First-principles data

Task: estimate the r2SCAN meta-GGA result for Zn2Si2AsP3 (C2).
Answer: average ε_∞ 9.842 and orientationally averaged refractive index in the long-wavelength limit 3.137

Task: estimate the DFT-LDA result for HfGe3Zr4N2 (#69) (remark: doubtful: it includes the strain energy of another functional's geometry).
Answer: enthalpy of formation -0.6 eV per atom

Task: estimate the r2SCAN meta-GGA result for Al3Ni2 (#71) (+2% (100) biaxial strain, out-of-plane dimension fixed).
Answer: density of states N(E) averaged over approximately E_F ± 0.2 eV 0.427 states/eV per atom, elastic strain energy 10.41 meV atom⁻¹ and mean biaxial stress (tension positive) 6.076 GPa

Q: What does DFT-LDA give for RbCO3 (#167) (-3.6% equibiaxial strain in (11-20)) (remark: doubtful: the average over energy may be far from the value at the Fermi level itself, and can even change the other way)?
A: The density of states N(E) averaged over approximately E_F ± 0.2 eV is 1.095 states/eV per atom.